Computed values

MoVZr3C5 (Cm, #8); DFT-PBEsol; N(E) within ~0.2 eV of EF: 0.345 states/eV per atom
Hf3Te4 (R-3m, #166); vdW-DF3-opt1; N(E) within ~0.2 eV of EF: 0.893 states/eV per atom
UFe3B2 (P6/mmm), +1.5% biaxial strain in the (0001) plane; PBEsol+SOC; N(E) within ~0.2 eV of EF: 0.696 states/eV per atom; energy relative to the unstrained structure: 7.221 meV atom⁻¹; ⟨σ∥⟩ (tension positive): 7.511 GPa
ZnAg3Y4 (P4/mmm, #123), (001) biaxial strain, ε = -1%; DFT-PBEsol; N(E) within ~0.2 eV of EF: 0.733 states/eV per atom; energy relative to the unstrained structure: 1.180 meV atom⁻¹; ⟨σ∥⟩ (tension positive): -0.782 GPa